RPBE gives magnesium at the [11̄0] tilt Σ3 (111) symmetric coincidence-site-lattice grain boundary in BCC Mo (one solute atom per 0.69 nm²) (remark: the same calculation in r2SCAN missed its lab check) a solute segregation energy to the lowest-energy site from a substitutional site in bulk Mo (negative if bound) of -0.57 eV.